AlGaHgSiAs$_4$ in #82; HSE06; E$_{form}$ -0.29 eV per atom
PtPHS in #7; r²SCAN; volume 17.2 Å³/atom
Nb$_3$Ta$_3$Ba$_5$CsO$_{18}$ in #25; r²SCAN; modulus of rigidity (G) 105 GPa; Young's modulus (Y) 265 GPa
TaTi$_3$N$_4$ in #221; PBEsol; bulk modulus 318 GPa
Al$_2$Ga$_2$Au$_3$NaS$_8$ in #55; r2SCANh; volume 22.2 Å³/atom
Sn$_2$GeOsS$_4$ in #1; r²SCAN; modulus of rigidity (G) 45 GPa; Young's modulus (Y) 112 GPa
Ba2Zn5O7 in Cmc21; r²SCAN; volume 13.7 Å³/atom
(001)-oriented CaB$_2$O$_4$ surface in #60; r²SCAN; valence band maximum below the vacuum level 6.49 eV
Te$_5$S in #5, temperature: 900, bands: hse06, carriers: electrons, doping: 19; AMSET without the carriers' screening of phonons (r2SCAN's bands fitted to HSE06's, with spin-orbit coupling); thermoelectric power from AMSET for 10¹⁹ electrons/cm³ at 900 K -470 μV/K; AMSET-calculated power factor (PF) at 900 K, maximised over electron concentration 19.8 μW/(cm K²); AMSET power factor at 900 K and optimal electron doping along the most favourable axis 24.0 μW/(cm K²); ratio of the maximum n-type power factor along the best axis to the worst-axis power factor at the same carrier concentration (AMSET, 900 K) 1.4; ZT at optimal n-type doping (T = 900 K, assumed κ$_L$) 1.03
AuCs$_2$PO$_4$ in #12; r²SCAN; E$_{form}$ -1.93 eV per atom
BaSr3Zn4Sn19 in R3; r2SCAN+rVV10; magnetic moment per atom 0.00 μB per atom
Al$_2$Zn$_2$Ag$_5$Ru$_6$Ge$_3$ in #123; PBEsol; smallest principal value of the phonon-limited resistivity tensor at 300 K 11.14 micro-ohm cm; maximum-to-minimum directional resistivity ratio 4.70; resistivity due to phonon scattering at 77 K, calculated with Ziman's formula 2.56 micro-ohm cm; temperature coefficient of resistivity (TCR) due to electron-phonon scattering at 300 K 0.358 % per K; τ$_{Drude}$(300 K) 11.8 fs; plasma frequency (PBEsol) 5.23 eV
SnCd$_3$Na$_2$O$_6$ in #151; r²SCAN; volume 12.5 Å³/atom
WPuO$_6$ in #148; r2SCAN+U; volume 14.4 Å³/atom
CrB-type NiB; Meep, on r2SCAN; photomask dense-line image contrast 98.5 %; mask ΔBF between two pitches 6.2 nm
NiTiGe in #62; r2SCAN, from the Fermi surface; average plasma frequency ω$_p$ 0.96 eV